MgIn2GeN4 (I-42m, tetragonal); HSE06; electron effective mass: 0.17 electron masses
MgHfNbAg (P4mm, tetragonal); revTPSS; density of states within about 0.2 eV of the Fermi level: 0.714 states/eV per atom; mean Fermi velocity: 3.651 10⁵ m/s
Sr2SnO2S2 (C2/m); r²SCAN; volume: 20.0 Å³ per atom
Nb3MoC2N2 (P3m1, trigonal); r²SCAN; volume: 10.7 Å³ per atom